Computed values

We ran r2SCAN meta-GGA on α-CdSO4 [Pmn21] and found that its magnetization M is 0.0 Bohr magnetons per atom.

We ran r2SCAN+rVV10 on triclinic Na3Ni5O10Br2 [P1, #1] (remark: the magnetic order is undecided) and found that its magnetization M is 0.0 Bohr magnetons per atom.